First-principles data

Within DFT (r2SCAN), La2BiAs (space group P4/mmm) (at 0.5 GPa) is found to have a volume of 33 Å³/atom. Ir4AgCu (space group Amm2) (uniaxially strained by -1.2% along [010]) was studied in hybrid DFT (HSE06), where its volume equals 14 Å³/atom.